Simulation summary

- gallium zinc oxide (amorphous, 1 Ga per 1 Zn), O atom (neighbours Ga at 1.90 Å (which has 4 O), Zn at 1.99 Å (4 O), Zn at 2.15 Å (5 O), Zn at 2.21 Å (4 O); 2.55 Å from the defect) at an O vacancy (charge 0; the missing O was bonded to 2 Ga and 1 Zn; nearest metals Zn at 1.5 Å, Ga at 1.6 Å, Ga at 2.5 Å, Zn at 3.0 Å and Ga at 3.3 Å), 1 eV broadening applied, energy calibrant: measured ZnO peak: r²SCAN with half a core hole (remark: not checked against measurements; a learned potential made the glass) X-ray absorption cross-section σ at O K-edge peak 1 of 3 1.08 Mb, O K-edge XANES peak height (absolute cross section, 2nd of 3 peaks) 1.30 Mb, O K-edge XANES peak cross-section (peak 3 of 3) 0.57 Mb